DFT results

Al on the Si site in ZrCoSi (Pnma, #62) (1 out of 8) was studied in SevenNet-0 (machine-learned potential), where its substitution energy equals 1.12 eV. Au2CuAgGe8P8 (P2) was studied in r2SCAN meta-GGA, where its density ρ equals 6.080 g/cm3, its mean NN distance equals 2.353 angstrom, its unit-cell parameter a equals 6.425 angstrom, its b-axis lattice constant equals 3.854 angstrom, its c equals 15.38 angstrom and its cell angle beta (conventional cell) equals 91.80 deg. The (001) facet of NbV2Ga2 (C2/m, #12) (9.7 Å thin film) was studied in r2SCAN meta-GGA, where its E_vac − EF equals 3.26 eV. The (001) facet of CaAg4P2 (P42/mnm, #136) (6.1 Å thin film) was studied in HSE06 hybrid DFT (remark: doubtful: it includes the strain energy of another functional's geometry), where its surface energy per unit area equals 0.78 J m⁻². In on the Sn site in Zn2Sn2PSb3 (C2, #5) (1 out of 8) was studied in r2SCAN meta-GGA, where its substitution energy equals -0.13 eV. Within r²SCAN+D3(BJ), S substituting for Te (6-fold site) in Sb8Te3 (C2/m) (1 in 9) is found to have a substitution energy of -0.09 eV. The (100) facet of Mg4ZnSe5 (I-4m2, #119) (6.2 Å thin film) was studied in HSE06 hybrid DFT, where its theoretical direct gap Eg,dir equals 3.340 eV. The (100) facet of InGa4As2Sb3 (I-4m2, #119) (8.5 Å thin film) was studied in HISS (remark: doubtful: it includes the strain energy of another functional's geometry), where its surface energy per unit area equals 0.56 J m⁻². Within DFT (PBEsol), TaPd2 (Immm, #71) is found to have a heat of formation of -0.49 eV per atom. Within DFT (PBEsol), the (101) facet of Ti2Co2Pd (P4/mbm, #127) (5.3 Å thin film) is found to have an average DOS within approximately ±0.2 eV of the Fermi level of 0.758 states/eV per atom. WRh5 (Amm2, #38) was studied in DFT (PBEsol), where its Debye temperature (elastic) equals 430.5 K. Within revTPSS, S on the Se site in 2H-NbSe2 (1 out of 16) (remark: doubtful: it includes the strain energy of another functional's geometry) is found to have a substitution energy of -0.25 eV. Fe substituting for Ge in β-Ge3N4 (P63/m) (1 in 18) was studied in HSE06 hybrid DFT, where its unit-cell parameter a equals 8.038 angstrom, its c equals 3.086 angstrom, its average distance from the dopant site to its 4 nearest neighbors equals 1.858 angstrom and its relative change in volume per atom equals 0.304 %. ZnOsF6 (P3) was studied in DFT-LDA, where its net spin moment equals 0.25 μ_B/atom. Within PET-OMat-S (machine-learned potential), Ag on the Pt site in Cr3Si-type Ti3Pt (1 out of 8) is found to have a substitution energy of 2.82 eV. Within HSE06 hybrid DFT, the (100) facet of La2Cr2CSi2 (I4/mmm, #139) (4.0 Å thin film) is found to have a net spin moment of 0.86 μ_B/atom.